Calculated properties

According to DFT-PBE, CsAlO2 (caesium aluminate) [Fd-3m, #227] (+1% biaxial strain parallel to (001)) has an energy difference ΔE with respect to the unstrained lattice of 0.682 meV per atom and a half-trace of the in-plane stress tensor (compression negative) of 0.942 GPa.
According to GFN1-xTB (tight binding), Ga3AlO6 [Cm, #8] (+1% biaxial strain parallel to (001)) has an energy difference ΔE with respect to the unstrained lattice of 1.761 meV per atom and a half-trace of the in-plane stress tensor (compression negative) of 2.510 GPa.
At the MACE-MPA-0 (machine-learned potential) level, SnSi4C5 [P3m1, #156] (+1.5% biaxial strain parallel to (0001)) shows an energy difference ΔE with respect to the unstrained lattice of 7.049 meV per atom and a half-trace of the in-plane stress tensor (compression negative) of 6.252 GPa.
At the MACE-MPA-0+D3(BJ) (machine-learned potential) level, a sheet of HfZrS4 (+0.75% biaxial strain in its plane) shows an energy difference ΔE with respect to the unstrained lattice of 1.337 meV per atom and a mean normal membrane stress (tension positive) of 0.734 N/m.